Computed values

- Y-Pd-Ag compound Y₃Pd₃Ag₂ in P6₃/mcm, no. 193, neutral Y-on-Pd antisite (Y_Pd), 32-atom simulation cell: HSE06 DOS within ~0.4 eV of EF 0.513 states/eV per atom
- LiCu2Si in Fm-3m: r²SCAN+rVV10 DOS within ~0.4 eV of EF 0.206 states/eV per atom
- β-MoGe₂, W atom occupying a Ge lattice site (W_Ge), 1 of 18 replaced: r²SCAN DOS within ~0.4 eV of EF 0.334 states/eV per atom
- ruthenium iridium oxide (RuIrO₄) in Cmmm, no. 65: PBEsol DOS within ~0.4 eV of EF 0.493 states/eV per atom
- yttrium palladium telluride (Y₂Pd₉Te) in P4/mmm, no. 123: r²SCAN DOS within ~0.4 eV of EF 0.476 states/eV per atom
- Al₄Pt₄NiCoTi₂ in Cm, no. 8: r²SCAN (remark: doubtful: the average over energy may be far from the value at the Fermi level itself, and can even change the other way) DOS within ~0.4 eV of EF 0.649 states/eV per atom
- ordered HfTe₁.₅Se₂.₅ in Pm, no. 6: LDA DOS within ~0.4 eV of EF 0.201 states/eV per atom
- calcium magnesium copper arsenide (Ca₂MgCu₃As₄) in P-4m2, no. 115: AM05 DOS within ~0.4 eV of EF 0.147 states/eV per atom
- AgAl7 in Fm-3m, Sn substituting for Al (next to 2 Ag and 10 Al), 1 in 28: MS-B86bl DOS within ~0.4 eV of EF 0.339 states/eV per atom
- La-Au-Al-Ga compound La₃Au₃Al₄Ga₂ in Cm, no. 8: EV93 DOS within ~0.4 eV of EF 0.514 states/eV per atom
- ordered BaPt₂As₀.₅P₀.₅ in F222, no. 22: PBEsol DOS within ~0.4 eV of EF 0.399 states/eV per atom, energy of mixing ΔE_mix (reference states: BaPt₂P and BaPt₂As, both in space group I41/amd) -8.651 meV atom⁻¹
- niobium vanadium phosphide (NbVP₈) in C2, no. 5: mBEEF DOS within ~0.4 eV of EF 0.436 states/eV per atom
- Y-Ni-Al compound YNi₂Al₃ in P6/mmm, no. 191, neutral Y vacancy defect (Vac_Y) (18-fold site), 36-atom simulation cell: r²SCAN DOS within ~0.4 eV of EF 0.434 states/eV per atom
- titanium selenide (Ti₂Se₃) in R-3, no. 148, neutral H interstitial (Hᵢ), 30-atom simulation cell: GFN1-xTB (tight binding) (remark: doubtful: it relaxed to a cell whose proportions differ from the given one's by over 8%) DOS within ~0.4 eV of EF 2.474 states/eV per atom
- MoReS3Te in Pm, Sb substituting for Mo (3-fold site), 1 in 4: vdW-DF-C09 DOS within ~0.4 eV of EF 0.351 states/eV per atom
- Lu2Ir2O7 in Fd-3m, N substituting for O (next to 4 Lu), 1 in 28: r²SCAN+D3(BJ) DOS within ~0.4 eV of EF 0.433 states/eV per atom